formula & functional & remark & result \\
\hline
LaOCl on Mo0.25W0.75Se2 & r²SCAN+rVV10 with HSE06 band edges & this method failed a lab check: barrier for holes & hole barrier from Mo$_{0.25}$W$_{0.75}$Se$_2$ into LaOCl 2.75 eV \\
calcium chloride (100)/copper gallium diselenide (101) junction, fit 2 & r²SCAN+rVV10 & - & work of separation per unit area 0.438 J m⁻²; shortest distance across the interface 2.29 Å; interface dipole Δ 0.977 eV \\